Computed values

ReTlCl6 (#148) | r2SCAN+rVV10 | shortest Re–Cl distance: 2.31 angstrom | shortest Tl–Cl distance: 3.33 angstrom
SnBa2Ge2 (#65) | DFT-r2SCAN | Fermi-level DOS projected onto Ba 5d orbitals (per eV per Ba atom): 0.30 | Fermi-level DOS projected onto Sn 5s orbitals (per eV per Sn atom): 0.056 | Fermi-level DOS projected onto Sn 5p orbitals (per eV per Sn atom): 0.42 | Fermi-level DOS projected onto Ge 4s orbitals (per eV per Ge atom): 0.026 | Fermi-level DOS projected onto Ge 4p orbitals (per eV per Ge atom): 0.27